{"formula": "a-SiC:H with 42 at.% H (modeled as Si40C44H60)", "case": "reaction Si-Si + H2 → Si-H + H-Si of one molecule with one Si-Si bond, one typical site, d(Si–Si) = 2.28 Å, attacked Si bound to 2 C + 2 Si, leaving Si to 3 C + 1 Si, ∠(attacked–leaving–neighbor) = 103°, 112°, 117°", "xc": "transition-state theory on r²SCAN+rVV10", "remark": "not checked against measurements; the glass is a bond-switching model; other bonds change too; leaves out any barrier to the bond's final parting; no tunnelling or back reaction", "common logarithm of the preexponential factor A in s⁻¹ (T = 900 °C, zero-point contribution included)": 10.6}